First-principles data

- Mg₅AgIn₂Ga₂ (space group P4/mbm, no. 127): r²SCAN Mg–Ga nearest-neighbor distance 2.75 Å, In–Ga nearest-neighbor distance 2.81 Å, Mg–Ag nearest-neighbor distance 2.83 Å
- AgPdIrO4 (space group Imma): r²SCAN Ir–O nearest-neighbor distance 1.96 Å, Pd–O nearest-neighbor distance 2.04 Å, Ag–O nearest-neighbor distance 2.26 Å